Computed values

crystal  case  theory  remark  ΔE_rxn for the ligand-uptake step [eV]
ScF3(100) at its fivefold site  reaction Sc* + F* + HCOOH(g) → Sc(HCOO)* + HF(g) at a top Sc atom (originally bonded to 5 F), 1.62 nm² cell  RPBE//r2SCAN+rVV10  not checked against measurements  -0.22
MgF2(110)  reaction MgH* + F* + H2(g) → MgH2* + HF(g) at a top Mg atom (originally bonded to 5 F), surface area of 1.58 nm² per cell  ωB97M-V//r2SCAN+rVV10  not checked against measurements; a state may be metastable  2.51
HfF4(100)  reaction Hf(acac)2* + F* + Sn(acac)2(g) → Hf(acac)3* + SnF(acac)(g) at a top Hf atom (originally bonded to 6 F), 1.52 nm² cell  HSE06-D3(BJ)//r2SCAN+rVV10  not checked against measurements; a state may be metastable  0.49
amorphous AlOF model  reaction Al* + F* + H(Me2amd)(g) → Al(Me2amd)* + HF(g) (Me2amd = N,N'-dimethylacetamidinate) at a top Al atom (originally bonded to 4 F and 2 O), after surface restructuring, in a cell of 1.39 nm²  RPBE//r2SCAN+rVV10  not checked against measurements; one site of one small amorphous model  0.69
fluorinated α-Al2O3(0001) with 10.2 F/nm²  reaction Al(OCH3)2* + F* + CH3OH(g) → Al(OCH3)3* + HF(g) at a top Al atom (originally bonded to 3 F and 3 O), after surface restructuring, in a cell of 1.37 nm²  r2SCAN+rVV10  not checked against measurements; the starting site has a lower form; the surface has many rebuilt forms, and lower ones may exist  0.11
F-covered amorphous HfO2 (6.7 F atoms/nm²)  reaction Hf* + F* + C2H6(g) → Hf(C2H5)* + HF(g) at a top Hf atom (originally bonded to 5 F and 1 O), surface area of 1.19 nm² per cell  RPBE//r2SCAN+rVV10  not checked against measurements; one patch of a glass that a learned potential made; the surface is metastable, as it has a lower form  2.47
YF3(010)  reaction Y* + F* + SiI4(g) → YI* + SiFI3(g) at a top Y atom (originally bonded to 8 F), surface area of 1.66 nm² per cell  rev-vdW-DF2//r2SCAN+rVV10  not checked against measurements  -0.24
α-cristobalite SiO2(101) with 4.9 × 10¹⁴ F atoms per cm²  reaction Si* + F* + H(Me2amd)(g) → Si(Me2amd)* + HF(g) (Me2amd = N,N'-dimethylacetamidinate) at a top Si atom (originally bonded to 3 O and 1 F), surface area of 1.63 nm² per cell  rev-vdW-DF2//r2SCAN+rVV10  not checked against measurements  0.72